DFT results

rhombohedral Ag2SnGeBr6 (R3) / PBEsol / calculated direct band gap: 1.950 eV